Compound, Symmetry, Case, Method, Remark, Result
antiperovskite Sc3SnC, -, -, r2SCAN meta-GGA, -, largest normal-mode wavenumber at the simulation cell's Brillouin-zone center 531.5 cm-1; Poisson's ratio (Hill) 0.179; longitudinal wave speed cL in a polycrystal 6.876 km s⁻¹; polycrystalline transverse sound velocity 4.299 km s⁻¹; elastic Debye temperature θD 532.1 K
intermetallic BaCa3Ag4Sn4, C2, -, GGA-PBEsol, -, longitudinal wave speed cL in a polycrystal 3.735 km s⁻¹; polycrystalline transverse sound velocity 2.075 km s⁻¹; elastic Debye temperature θD 235.0 K
intermetallic CaLa2Zn, P4/mmm, "+1.6% biaxial strain in the (100) plane, other dimensions held", r2SCAN+SOC, -, calculated band gap 0.00 eV
Cu2GeTe3 (copper germanium telluride), Imm2, -2% biaxial strain in the (010) plane, GGA-PBEsol, -, V/N 25.6 Å³ per atom
intermetallic ZrVRu2, P4/mmm, -, HSE06 hybrid DFT, -, net magnetization 0.28 μB/atom
RbCeS2, R-3m, +2.4% uniaxial strain along [1-100], r2SCAN meta-GGA, without LO-TO splitting, highest optical phonon frequency at Γ 242 cm-1
Ca2 S1 Se1, R3m, -, PBEsol on HSE06 bands + SOC, -, orientation-averaged electron mobility at 300 K 36.22 cm²/Vs; basal-plane electron mobility at 300 K 41.79 cm²/Vs; electron mobility along the c axis at 300 K 25.10 cm²/Vs
intermetallic Zn3Al, C2/m, +2% biaxial strain in the (010) plane, r2SCAN meta-GGA, -, lattice constant a 8.950 angstrom; lattice parameter c 4.807 angstrom; ⟨dNN⟩ 2.688 angstrom; minimum distance from Zn to its nearest neighbors 2.685 angstrom